Simulation summary

Calculations on TlNiF<sub>6</sub> (thallium nickel fluoride) (P-1, #2) with r²SCAN+U yield an E<sub>f</sub> of -1.9 eV per atom.
With r2SCAN, we obtain for Ca2RhNbO6 (P21/c) a ρ of 5.24 g/cm³, an energy relative to competing phases of 31 meV per atom and a cohesion energy of 5.96 eV per atom.
With r2SCAN, we obtain for Mn3B (I4/mcm) a total magnetic moment per atom of 0.0 μB per atom.
Calculations on cubic perovskite CsCaF<sub>3</sub> with an optimally tuned hybrid (PBE-based) yield a tuned short-range exact-exchange admixture of 43.6 % and a quadratic spread of the Wannier function used to tune the functional of 1.30 Å².
With r²SCAN+rVV10, we obtain for BaSiH2 (Pnma) a total magnetic moment per atom of 0.0 μB per atom.
Calculations on Sr2ScPaO6 (P21/c, no. 14) with HSE06 yield a theoretical electronic band gap of 5.4 eV.
With a learned potential, which relaxed it where DFT didn't, we obtain for MgAl2O4 (R3m) a volume after relaxation with a machine-learning potential only of 9.28 Å^3/atom, a formation energy ΔE<sub>f</sub> predicted by a machine-learned interatomic potential (MLIP) for its own relaxed structure of -3.379 eV per atom and an energy relative to competing phases after MLIP-only relaxation of 49 meV per atom.
Calculations on hexagonal Laves phase HfFe<sub>2</sub> with r2SCAN yield a ρ of 11.06 g/cm³, an energy relative to competing phases of 12 meV per atom, a cohesion energy of 5.47 eV per atom and an electronic DOS g(E<sub>F</sub>) of 0.52 per eV per atom.
With r2SCAN, we obtain for CuNbN2 (R-3m) an atomic volume of 12 Å^3/atom.
Calculations on Pb2CoWO6 (lead cobalt tungstate) (C2/m) with PBEsol+DMFT at 600 K, paramagnetic yield a largest DMFT instantaneous on-site magnetic moment (z component) of 2.89 Bohr magnetons, a largest long-lived local moment of the paramagnet along a single axis from dynamical mean-field theory of 2.9 Bohr magnetons and an E<sub>g</sub> (DMFT, paramagnetic) of 2.0 eV.
With r2SCAN, we obtain for intermetallic LaLuAl<sub>4</sub> (F-43m, #216) a ρ of 5.60 g/cm³, an energy relative to competing phases of 54 meV per atom, a cohesion energy of 4.26 eV per atom and an electronic DOS g(E<sub>F</sub>) of 0.85 per eV per atom.
With BEEF-vdW, we obtain for CaCd<sub>2</sub>P<sub>2</sub> (calcium cadmium phosphide) (P-3m1, #164) a ρ of 4.69 g/cm³. In the lab, it shows a density of 4.87 g/cm³ (CaAl2Si2 type, X-ray density, X-ray diffraction).
Calculations on CuCrCl4F (C2/c) with r²SCAN+U yield a ρ of 2.88 g/cm³ and an energy relative to competing phases of 34 meV per atom.
With r2SCAN, we obtain for CaGeO<sub>3</sub> perovskite (Pnma, #62) a theoretical E<sub>g</sub>^dir of 2.96 eV.
Calculations on Tl2HgF6 (Cmmm) with r2SCAN yield a ρ of 6.85 g/cm³ and a cohesion energy of 2.93 eV per atom.
Calculations on intermetallic Gd<sub>7</sub>Pt<sub>6</sub>Bi<sub>7</sub> (R3, #146) with r2SCAN yield a K<sub>0</sub> of 86 GPa.